Computed values

## spinel cadmium indate, Mg on the In site, 25% Mg substitution
DFT-r2SCAN results
total magnetic moment per cell: 1 Bohr magnetons
maximum local spin moment: 0.139 Bohr magnetons

## Ca3CuN2O (P4/mmm), (110) surface, 9.8 Å film
DFT-r2SCAN results
γ_surf: 0.74 J/m²

## SrCaU2O8 (P2/m)
DFT-r2SCAN results
atomic volume: 13.2 Å3/atom

## CdZn3S3Te (P3m1), neutral vacant Zn site (site 4 of 6), cell size N_atoms = 48
DFT-PBEsol results
remark: doubtful: the moment doesn't fit the electron count, so bands are partly filled on this k-mesh
total magnetic moment per cell: 0.500 Bohr magnetons
maximum local spin moment: 0.109 Bohr magnetons

## UPS (P4/nmm)
DFT-HSE06 results
maximum local spin moment: 1.851 Bohr magnetons
expt.: ordered moment 1.6 μB (ZrSiS type, for U)

## V15W (Cmmm)
DFT-r2SCAN results
unit-cell edge length a: 5.980 Å
b-axis length: 8.499 Å
unit-cell edge length c: 8.452 Å

## Li2TiO3 (C2/c), neutral Li vacancy (site 2 of 2), 36-atom cell
DFT-r2SCAN results
theoretical maximum gap around the Fermi energy: 2.960 eV
theoretical E_gap (HOMO-LUMO): 0.000 eV

## VPtGa (Cmcm)
DFT-r2SCAN results
N(E) within ~0.4 eV of EF: 0.593 states/eV per atom
maximum local spin moment: 1.967 Bohr magnetons

## MgHf4TiNi6 (Imm2)
MACE-MPA-0 (machine-learned potential) results
atomic volume: 15.6 Å3/atom

## ScIn2AlN4 (P2/m), Zn on the Al site, 1 out of 4
DFT-r2SCAN results
substitution energy E_sub: 3.34 eV

## Mg3ZnGa4(100) slab (Immm), 7.5 Å thick film
DFT-PBEsol results
workfunction: 3.43 eV

## PdNb2Se6 (C2/m), Sb on the Se site (site 2 of 3), 1 out of 30
DFT-r2SCAN results
N(E) within ~0.4 eV of EF: 0.240 states/eV per atom